Simulation summary

According to r²SCAN, Fe3Co4Ge (P4/mmm) has a net magnetic moment μ of 1.97 μ_B/atom.